Computed values

Pt at the Σ9 (114)[1-10] symmetric tilt grain boundary in bcc Mo, substituting for Mo 1.3 Å from the boundary plane, one solute atom per 0.84 nm² by DFT (r2SCAN) (remark: this method missed its lab check) → solute segregation energy, referenced to a substitutional site in bulk Mo (negative values favour segregation) -1.03 eV